Calculated properties

Formula & Space group & Theory & Percent change of axes for 1 percent of volume (a) & Percent change of axes for 1 percent of volume (c) \\
\hline
ZrSe2 & R-3m & r²SCAN+rVV10 & 0.14 & 0.72 \\